First-principles data

hydroxylated (-111) face of monoclinic-phase HfO2 bearing 2.3 terminal and 2.3 bridging OH groups per square nanometer, surface Hf atom (bonded to 6 O, and to O of the adsorbate; 2.0 Å below the adsorbate-free surface's top heavy atom; one of 2 alike) beside intact adsorbed Hf(OMe)4, at a coverage of 0.76/nm² | r2SCAN ΔSCF on r2SCAN+rVV10 geometries (remark: its lab check passed, but had no case like this; its calibration, in a metal, may not carry over; a bond of the surface opens; less sure for a transition metal in a compound) | Hf 4f7/2 XPS peak position on a binding-energy scale zeroed at the adsorbate-free surface's vacuum level and calibrated with one measured line: 21.37 eV